Simulation summary

polar orthorhombic HfO₂ (space group Pca2_1) with 12.5% of the cations replaced by La and 6.25% by Mo, mechanically free, single Hf₂₆La₄Mo₂O₆₄ SQS, monodomain, long axis as 1, polarization as 3, sign of P taken from the fluorite reference; PBEsol (remark: not checked against measurements); piezoelectric strain coefficient d33,f of a laterally clamped film, along c: -5.09 pm/V
calcium-doped ZrO₂ in the polar Pca2_1 phase, Ca on 6.25% of cation sites with compensating V_O on 3.12% of O sites, biaxially strained (0%) (111) film, one Zr₃₀Ca₂O₆₂ special quasi-random supercell, monodomain state, direction 1 the long axis and direction 3 the polar axis, with P measured from fluorite; r2SCAN+rVV10 (remark: not checked against measurements; the polar phase is strongly distorted); effective piezoelectric coefficient d33,f of a clamped film along the film normal: 3.41 pm/V
polar orthorhombic (Pca21) ZrO2 with Gd on 12.5% of the cation sites and compensating vacancies on 3.12% of the O sites, (001) film at +2% biaxial strain, one quasi-random Zr28Gd4O62 cell, single domain, axis 1 the long one and 3 along the polarization as counted from fluorite; r2SCAN+rVV10 (remark: not checked against measurements; a more distorted form of the stress-free polar phase is lower); effective piezoelectric coefficient d33,f of a clamped film along the film normal: -5.51 pm/V
(Ca, Zr)-codoped w-GaN with Ca on 16.7% and Zr on 16.7% of cation sites, film orientation (0001), +2% biaxial strain, single quasi-random Ga₃₂Ca₈Zr₈N₄₈ supercell, mono-domain; LDA (remark: the same calculation in r2SCAN+rVV10 missed its lab check); effective piezoelectric coefficient d33,f of a clamped film along the film normal: 11.85 pm/V
polar orthorhombic (Pca21) HfO2 with N on 3.12% of the anion sites and compensating vacancies on 1.56% of the O sites, (001) film at -2% biaxial strain, Hf32O61N2 cell, single domain, axis 1 the long one and 3 along the polarization as counted from fluorite; r2SCAN+rVV10 (remark: not checked against measurements); effective piezoelectric coefficient d33,f of a clamped film along the film normal: -1.21 pm/V